| formula | case | theory | remark | result |
|---|---|---|---|---|
| bare monoclinic WO3(001) substrate | ordered monolayer of the phosphonic acid C12H11O3P (R-PO(OH)2 → RPO3H* + H*, R = biphenyl-4-yl, H* on a surface anion) | optB88-vdW on rev-vdW-DF2 geometries | not checked against measurements; a small difference, which magnifies errors; at one density or more, protons moved, so the layer isn't quite the equation's product | reaction energy ΔEr per molecule inserted into the monolayer (from 1.84 to 3.69 molecules/nm², negative if downhill) -3.2 eV |
| clean (101) facet of anatase-phase TiO2 | ordered monolayer of the thiol C12H23F3S (R-SH → RS* + H*, R = 12,12,12-trifluorododecyl, H* on a surface anion) | r2SCAN+rVV10 on rev-vdW-DF2 geometries | not checked against measurements; a small difference, which magnifies errors; at one density or more, protons moved, so the layer isn't quite the equation's product | reaction energy ΔEr per molecule inserted into the monolayer (from 2.58 to 3.45 molecules/nm², negative if downhill) -1.3 eV; reaction energy ΔEr per molecule inserted into the monolayer (from 3.45 to 3.88 molecules/nm², negative if downhill) -2.0 eV |
| a-Ta2O5 with a surface OH coverage of 4.7 per nm² | inhibitor layer of (dimethylamino)trimethylsilane (bound by SiMe3(NMe2) + H* → SiC3H9* + C2H7N), 1.27 nm² surface unit cell | optB88-vdW//r2SCAN+rVV10 | r2SCAN+rVV10 missed its lab check on layers' densities and losses; one patch of a glass that a learned potential made; the slab has a lower form | incremental reaction energy per molecule from 0 to 0.8 molecules per nm² -1.23 eV; incremental reaction energy per molecule from 0.8 to 1.6 molecules per nm² -1.23 eV; incremental reaction energy per molecule from 1.6 to 2.4 molecules per nm² -1.23 eV; incremental reaction energy per molecule from 2.4 to 3.1 molecules per nm² -1.22 eV; incremental reaction energy per molecule from 3.1 to 3.9 molecules per nm² -0.63 eV; incremental reaction energy per molecule from 3.9 to 4.7 molecules per nm² 1.71 eV |
| (110) face of bare tungsten | ordered monolayer of the carboxylic acid C13H10O2 (R-COOH → RCOO* + ½ H2, R = biphenyl-4-yl) | optB88-vdW on rev-vdW-DF2 geometries | not checked against measurements; a small difference, which magnifies errors | reaction energy ΔEr per molecule inserted into the monolayer (from 4.04 to 4.72 molecules/nm², negative if downhill) -3.6 eV |
| bare monoclinic HfO2(001) substrate | ordered monolayer of the carboxylic acid C11H5F17O2 (R-COOH → RCOO* + H*, R = 1H,1H,2H,2H-perfluorodecyl, H* on a surface anion) | r2SCAN+rVV10 on rev-vdW-DF2 geometries | not checked against measurements; a small difference, which magnifies errors; at one density or more, includes a rearrangement of the surface | reaction energy ΔEr per molecule inserted into the monolayer (from 1.90 to 2.53 molecules/nm², negative if downhill) -3.3 eV; reaction energy ΔEr per molecule inserted into the monolayer (from 2.53 to 3.79 molecules/nm², negative if downhill) -3.0 eV |
| bare molybdenum(110) | inhibitor layer of HCOOH (bound by HCOOH → CHO2* + ½ H2), 1.54 nm² surface unit cell | optB88-vdW//r2SCAN+rVV10 | r2SCAN+rVV10 missed its lab check on layers' densities and losses; its electronic state is in doubt; the full layer is bonded otherwise than a lone molecule | incremental reaction energy per molecule from 7.2 to 7.8 molecules per nm² 0.18 eV |
| bare monoclinic ZrO2(-111) substrate | ordered monolayer of the alcohol C12H26O (R-OH → RO* + H*, R = dodecyl, H* on a surface anion) | r2SCAN+rVV10 on rev-vdW-DF2 geometries | not checked against measurements; a small difference, which magnifies errors; at one density or more, protons moved, so the layer isn't quite the equation's product | reaction energy ΔEr per molecule inserted into the monolayer (from 2.25 to 4.51 molecules/nm², negative if downhill) -2.3 eV |
| bare copper(111) | inhibitor layer of tris(dimethylamino)(methyl)silane (bound by SiMe(NMe2)3 → SiC7H20N3* + ½ H2), 1.48 nm² surface unit cell | optB88-vdW//r2SCAN+rVV10 | r2SCAN+rVV10 missed its lab check on layers' densities and losses; this layer may not form | incremental reaction energy per molecule from 0 to 0.7 molecules per nm² 0.15 eV; incremental reaction energy per molecule from 0.7 to 1.3 molecules per nm² -0.67 eV |